- YPt4Ge(001) surface (Pmma), 6.8 Å film: r²SCAN surface energy per unit area 1.04 J/m2
- fergusonite LuTaO4 (C2/c), point defect Ag_Lu, 25% Ag: DD-r2SCANH+SOC calculated widest band gap in the vicinity of the Fermi level 3.684 eV, calculated E_LUMO − E_HOMO 2.151 eV